compound  symmetry  functional  minimum optical phonon frequency ω_min at the Γ point (imaginary modes negative) [1/cm]
PbIn2SrCl6  R3, #146  HSE06  32.63